Simulation summary

## ordered Cd0.5Hg0.5S, thin (100)-oriented layer, approximately 10 Å thick, {110} in cubic notation
sX-LDA results
calculated minimum direct band gap: 1.619 eV

## Ta2NbVO10 (space group P-4m2)
TPSS results
remark: doubtful
hole effective mass m_h* harmonically averaged over directions: 1.661 m₀

## K2Cu2GeS4 (space group P2/c), Si_Ge, on 1 of 4 sublattice sites
r²SCAN results
a-axis lattice constant: 7.050 angstrom
b: 5.337 angstrom
unit cell dimension c: 11.04 angstrom
mean dopant–neighbour distance over the 4 closest atoms: 2.143 angstrom
per-atom volume change ΔV/V_0: -0.986 %

## L21 Co2MnGa, Hf_Mn, with 12.5% hafnium
r²SCAN results
a-axis lattice constant: 5.720 angstrom
mean dopant–neighbour distance over the 8 closest atoms: 2.532 angstrom
per-atom volume change ΔV/V_0: 2.338 %

## YBiO4 (space group P2/c), (001) facet, film thickness 5.4 Å
LDA results
electron affinity: 6.10 eV

## Hf2Ti2N3 (space group C2/m)
r²SCAN+rVV10+SOC results
density of states within about 0.2 eV of the Fermi energy: 0.416 states/eV per atom

## TiV2C2, thin (11-20)-oriented layer, about 7 Å thick, orientation given in the ordered crystal's axes, with molybdenum in place of the outermost titanium
LDA results
remark: doubtful
electron work function: 4.23 eV

## Li9SbAs2 (space group Immm)
WC results
remark: doubtful: it includes the strain energy of another functional's geometry
alloy formation enthalpy from the Fm-3m parent compounds Li3Sb and Li3As: 11.18 meV per atom